Task: estimate the r²SCAN result for an excess sulfur atom in a-Ti<sub>37</sub>Al<sub>27</sub>C<sub>36</sub> (mean of the per-cell values) (remark: not checked against measurements; a cell of the glass isn't fully settled; the settled glass's own saddles weren't calculated, which makes the barrier unsure; a learned potential made the glass).
Answer: zero-point correction to the activation energy of permeation (from triplet S2 gas) 0.02 eV